DFT (r2SCAN) predicts that gold(III) oxide (Fdd2) (remark: without LO-TO splitting) has a highest phonon wavenumber at q = 0 (without LO–TO splitting) of 619 cm^-1.